Calculated properties

YbNiGeF (P4/nmm); DFT (r2SCAN); magnetic moment per atom: 0.00 μB per atom
ZrRu3C (Pm-3m); DFT (r2SCAN); enthalpy of formation: -0.37 eV atom⁻¹